Simulation summary

According to MACE-MPA-0 (machine-learned potential), tetragonal intermetallic MnFe9CoPt (space group No. 139) (I4/mmm ordering, 100% unlike pairs) has a transverse elastic wave velocity in the polycrystal of 2.799 km/s and a θD^el of 405.8 K.
At the DFT-PBEsol level, orthorhombic gold indium antimonide (Au4In3Sb) (space group No. 69) shows a cell volume per atom of 22.3 Å³ per atom.
At the DFT (LDA) level, trigonal lanthanum aluminum lead germanide (La2Al2Pb3Ge) (space group No. 156) (ε_[11-20] = +1.6%, uniaxial) shows a N(E) within ~0.2 eV of EF of 0.551 states/eV per atom.
At the N12 level, tetragonal Ca4GeTeSe4 (space group No. 87) shows a heat of formation of -1.41 eV atom⁻¹.
At the GFN1-xTB (tight binding) level, monoclinic silver calcium chloride (Ag2CaCl4) (space group No. 12) (remark: doubtful: it relaxed to a cell whose proportions differ from the given one's by over 8%) shows a lowest ω_opt(Γ) (< 0 if imaginary) of 42.90 1/cm.
According to MACE-MPA-0 (machine-learned potential), monoclinic GaSrP2O8 (space group No. 12) (remark: without LO-TO splitting) has a maximum zone-center phonon frequency (no LO-TO splitting) of 958 1/cm.
According to BEEF-vdW, Ti2NbCo4Ge4 (space group Immm) has a N(E) within ~0.4 eV of EF of 0.758 states/eV per atom.
According to HSEsol, rhombohedral NaSr2O2I (space group No. 166) (in the unit cell of Sr2AgO2I) has a computed direct gap Eg,dir of 2.615 eV.